Simulation summary

According to MACE-MPA-0 (machine-learned potential), hexagonal Hf3Zr3CoAlIn (P-6) has a shear modulus (Hill average) of 44.90 GPa, a Young's modulus (Hill average) of 118.3 GPa, a highest zone-centre vibration of the computed cell of 241.2 cm⁻¹, a Poisson's ratio (Hill average) of 0.317, a longitudinal speed of sound in a polycrystal of 4.285 km/s and a transverse speed of sound in a polycrystal of 2.216 km/s.
According to PET-MAD-S 1.6 (machine-learned potential), Ti4NbGe3 (I4/mcm) has a shear modulus (Hill average) of 62.11 GPa, a Young's modulus (Hill average) of 159.6 GPa, an elastic constant C11 of 256.4 GPa, an elastic constant C12 of 76.56 GPa, an elastic constant C13 of 64.63 GPa and an elastic constant C33 of 199.1 GPa.
According to MACE-MPA-0 (machine-learned potential), orthorhombic LaRu2AlO6 (Pmn2_1) has a shear modulus (Hill average) of 52.37 GPa, a Young's modulus (Hill average) of 143.5 GPa, a Poisson's ratio (Hill average) of 0.370, a longitudinal speed of sound in a polycrystal of 6.067 km/s, a transverse speed of sound in a polycrystal of 2.758 km/s and an elastic Debye temperature of 413.8 K.
At the SevenNet-0 (machine-learned potential) level, BaCaCoNaN (Imma) shows a shear modulus (Hill average) of 18.41 GPa, a Young's modulus (Hill average) of 48.05 GPa, a highest zone-centre vibration of the computed cell of 755.7 cm⁻¹, a Poisson's ratio (Hill average) of 0.305, a longitudinal speed of sound in a polycrystal of 4.087 km/s and a transverse speed of sound in a polycrystal of 2.166 km/s.
At the PET-MAD-S 1.6 (machine-learned potential) level, tetragonal ScAl2Si (I-4m2) shows a shear modulus (Hill average) of 69.71 GPa, a Young's modulus (Hill average) of 166.4 GPa, an elastic constant C11 of 159.2 GPa, an elastic constant C12 of 68.25 GPa, an elastic constant C13 of 40.88 GPa and an elastic constant C33 of 194.8 GPa.
At the MACE-MPA-0 (machine-learned potential) level, In6Ga3BP4As6 (C2) shows a shear modulus (Hill average) of 26.59 GPa, a Young's modulus (Hill average) of 69.78 GPa, a highest zone-centre vibration of the computed cell of 410.6 cm⁻¹, an energy of mixing from In3Ga2P2As3 and In3B2P2As3 in the Imm2 structure of 7.405 meV/atom, a Poisson's ratio (Hill average) of 0.312 and a Vickers hardness (empirical estimate) of 4.015 GPa.
According to MACE-MPA-0 (machine-learned potential), rhombohedral YFeGe2 (R-3m) (remark: not the ground state) has a shear modulus (Hill average) of 45.10 GPa, a Young's modulus (Hill average) of 117.3 GPa, an elastic constant C11 of 184.3 GPa, an elastic constant C12 of 67.95 GPa, an elastic constant C13 of 61.18 GPa and an elastic constant C33 of 140.6 GPa.
At the PET-OMAD-S (machine-learned potential) level, monoclinic HfZrV2C3N (P2/m) shows a shear modulus (Hill average) of 176.4 GPa, a Young's modulus (Hill average) of 430.5 GPa, a highest zone-centre vibration of the computed cell of 681.6 cm⁻¹, an energy of mixing from Hf2V2C3N and Zr2V2C3N in the R-3m structure of 0.309 meV/atom, a Poisson's ratio (Hill average) of 0.220 and a longitudinal speed of sound in a polycrystal of 7.621 km/s.
According to MACE-MPA-0 (machine-learned potential), orthorhombic Pd8AuSn2 (Immm) has a shear modulus (Hill average) of 39.26 GPa, a Young's modulus (Hill average) of 107.2 GPa, a Poisson's ratio (Hill average) of 0.365, a longitudinal speed of sound in a polycrystal of 4.035 km/s, a transverse speed of sound in a polycrystal of 1.862 km/s and an elastic Debye temperature of 242.2 K.
At the PBEsol level, tetragonal MgZn2WN4 (I-42m) shows a shear modulus (Hill average) of 63.15 GPa, a Young's modulus (Hill average) of 166.1 GPa, an elastic constant C11 of 214.9 GPa, an elastic constant C12 of 119.5 GPa and an elastic constant C13 of 122.1 GPa.
According to PET-OMat-S (machine-learned potential), monoclinic In4Al3GaN2As6 (Cm) has a shear modulus (Hill average) of 35.61 GPa, a Young's modulus (Hill average) of 90.58 GPa, a highest zone-centre vibration of the computed cell of 621.5 cm⁻¹, an energy of mixing from In2Al2NAs3 and In2Ga2NAs3 in the Pmm2 structure of 0.470 meV/atom, a Poisson's ratio (Hill average) of 0.272 and a longitudinal speed of sound in a polycrystal of 4.754 km/s.
According to SevenNet-l3i5 (machine-learned potential), triclinic ScIn5Sb2Te4 (P1) has a shear modulus (Hill average) of 14.33 GPa, a Young's modulus (Hill average) of 37.82 GPa, a highest zone-centre vibration of the computed cell of 179.0 cm⁻¹, an energy of mixing from Sc3SbTe2 and In3SbTe2 in the C2/c structure of -3.315 meV/atom, a Poisson's ratio (Hill average) of 0.319 and a longitudinal speed of sound in a polycrystal of 2.918 km/s.
At the EAM (force field) level, W2Cu5Pt7Ni2 (I-42m) (remark: doubtful: it relaxed to a cell whose proportions differ from the given one's by over 8%) shows a shear modulus (Hill average) of 45.16 GPa, a Young's modulus (Hill average) of 125.9 GPa, a highest zone-centre vibration of the computed cell of 237.5 cm⁻¹, an energy of mixing from WPt6Ni and WCu6Ni in the P4/mmm structure of -130.3 meV/atom, a Poisson's ratio (Hill average) of 0.394 and a longitudinal speed of sound in a polycrystal of 3.927 km/s.
At the PET-OMAD-S (machine-learned potential) level, monoclinic Hf2Nb3C2N3 (C2/m) shows a shear modulus (Hill average) of 146.9 GPa, a Young's modulus (Hill average) of 371.5 GPa, a Poisson's ratio (Hill average) of 0.264, a longitudinal speed of sound in a polycrystal of 6.625 km/s, a transverse speed of sound in a polycrystal of 3.751 km/s and an elastic Debye temperature of 555.8 K.
According to MACE-MPA-0 (machine-learned potential), orthorhombic BaSr2Ag12 (Fmmm) has a shear modulus (Hill average) of 9.40 GPa, a Young's modulus (Hill average) of 26.25 GPa, a highest zone-centre vibration of the computed cell of 161.3 cm⁻¹, an energy of mixing from SrAg4 and BaAg4 in the I4/mmm structure of 3.355 meV/atom, a Poisson's ratio (Hill average) of 0.397 and a longitudinal speed of sound in a polycrystal of 2.766 km/s.
At the MACE-MPA-0 (machine-learned potential) level, Ag2Zn2TeO6 (C2/m) shows a shear modulus (Hill average) of 22.45 GPa, a Young's modulus (Hill average) of 60.54 GPa, a Poisson's ratio (Hill average) of 0.348, a longitudinal speed of sound in a polycrystal of 4.083 km/s, a transverse speed of sound in a polycrystal of 1.969 km/s and an elastic Debye temperature of 268.0 K.
At the PBEsol level, monoclinic FeBi2F8 (C2/m) shows a shear modulus (Hill average) of 25.82 GPa, a Young's modulus (Hill average) of 69.35 GPa, a largest spin moment on one atom of 3.427 μB, a Poisson's ratio (Hill average) of 0.343, a longitudinal speed of sound in a polycrystal of 4.060 km/s and a transverse speed of sound in a polycrystal of 1.986 km/s.
At the PET-OMat-S (machine-learned potential) level, CoPt2Al4 (R-3m) shows a shear modulus (Hill average) of 77.31 GPa, a Young's modulus (Hill average) of 198.0 GPa, an elastic constant C11 of 259.8 GPa, an elastic constant C12 of 104.6 GPa, an elastic constant C13 of 93.27 GPa and an elastic constant C33 of 253.7 GPa.
According to PET-OMat-S (machine-learned potential), tetragonal Cs2MoOF5 (I4mm) has a shear modulus (Hill average) of 4.26 GPa, a Young's modulus (Hill average) of 11.46 GPa, an elastic constant C11 of 18.74 GPa, an elastic constant C12 of 9.45 GPa, an elastic constant C13 of 9.29 GPa and an elastic constant C33 of 16.99 GPa.
At the GFN1-xTB (tight binding) level, tetragonal Ge (germanium) (P4_32_12) shows a shear modulus (Hill average) of 38.23 GPa, a Young's modulus (Hill average) of 94.30 GPa, an elastic constant C11 of 137.2 GPa, an elastic constant C12 of 32.43 GPa, an elastic constant C13 of 32.17 GPa and an elastic constant C33 of 79.44 GPa. In the lab, Ge (Fd-3m) shows a shear modulus of 53 GPa and a Young's modulus of 141 GPa (orientation average).
According to PET-OMat-S (machine-learned potential), orthorhombic NdRu2CP (Cmcm) has a shear modulus (Hill average) of 77.54 GPa, a Young's modulus (Hill average) of 203.4 GPa, a highest zone-centre vibration of the computed cell of 852.0 cm⁻¹, a Poisson's ratio (Hill average) of 0.312, a longitudinal speed of sound in a polycrystal of 5.796 km/s and a transverse speed of sound in a polycrystal of 3.032 km/s.
According to PBEsol, trigonal ordered Cs0.5Na2.5Bi (P3m1) has a shear modulus (Hill average) of 7.14 GPa, a Young's modulus (Hill average) of 18.01 GPa, an elastic constant C11 of 31.82 GPa, an elastic constant C12 of 11.82 GPa, an elastic constant C13 of 4.87 GPa and an elastic constant C33 of 15.87 GPa.
According to PET-OMat-S (machine-learned potential), hexagonal Ti2PtAgAl2 (P-6m2) has a shear modulus (Hill average) of 50.59 GPa, a Young's modulus (Hill average) of 134.2 GPa, an elastic constant C11 of 246.6 GPa, an elastic constant C12 of 100.9 GPa, an elastic constant C13 of 83.41 GPa and an elastic constant C33 of 161.0 GPa.
At the PET-OMAD-S (machine-learned potential) level, tetragonal V2In (I4/mmm) shows a shear modulus (Hill average) of 68.94 GPa, a Young's modulus (Hill average) of 177.1 GPa, an elastic constant C11 of 204.3 GPa, an elastic constant C12 of 133.3 GPa, an elastic constant C13 of 87.77 GPa and an elastic constant C33 of 208.4 GPa.